TiVNi₈ (space group Pmmm) by SevenNet-l3i5 (machine-learned potential) → compression modulus 190 GPa
GdIn4 (space group P21/m) by DFT (PBEsol) → compression modulus 56 GPa
NiAgCu₂Al₆ (space group P3m1) by DFT (r2SCAN) → compression modulus 119 GPa
HfPd2CoSi4 (space group Pm) by PET-OMat-S (machine-learned potential) (remark: doubtful: it relaxed to a cell whose proportions differ from the given one's by over 8%) → compression modulus 137 GPa
La2Ni3MnSi4 (space group P-4m2) by DFT (r2SCAN) → compression modulus 115 GPa
Ti₆SnBi₂ (space group P-62m) by DFT (PBEsol) → compression modulus 111 GPa
CaTa₇O₉ (space group P4/mmm) by DFT (PBEsol) → compression modulus 235 GPa
Cu₂ZnZrSe₃Te (space group Cm) by SevenNet-l3i5 (machine-learned potential) → compression modulus 44 GPa